DFT results

When orthorhombic tantalum cobalt silicide (TaCoSi) (space group Pnma, No. 62) is calculated with r²SCAN (remark: +0.82 eV on another face), the adsorption energy of H less that of OH by r2SCAN is 0.26 eV.